{"compound": "Ba2SrAg", "space_group": "Pnma", "system": "(010) surface, 5.5 Å film", "method": "r2SCAN+rVV10", "surface energy σ [J m-2]": 0.44}
{"compound": "C11b Cr2Al", "space_group": "I4/mmm", "method": "OFR2", "N(E) within ~0.4 eV of EF [states/eV per atom]": 0.745}
{"compound": "Sc4ZrZn", "space_group": "P4/mmm", "method": "DFT-PBEsol", "N(E) within ~0.4 eV of EF [states/eV per atom]": 1.308}
{"compound": "BaLa2Zn3", "space_group": "P4/mmm", "system": "Zn(La)^× defect, 24-atom cell, from the pure elements", "method": "DFT-PBEsol", "E_form [eV]": 0.85}
{"compound": "AuAsO4", "space_group": "I-4", "system": "(100) surface, 6.0 Å film", "method": "HSEsol+SOC", "E_vac − E_CBM [eV]": 5.51}
{"compound": "LaBiO3(100) slab", "space_group": "Pnma", "system": "6.5 Å film", "method": "BEEF-vdW", "E_vac − E_CBM [eV]": 3.14}
{"compound": "Zr2Al", "space_group": "Cmcm", "method": "DFT-r2SCAN", "Debye characteristic temperature from elastic data [K]": 390.6}
{"compound": "Ge5Si7C4", "space_group": "P1", "method": "BEEF-vdW", "N(E) within ~0.4 eV of EF [states/eV per atom]": 0.117}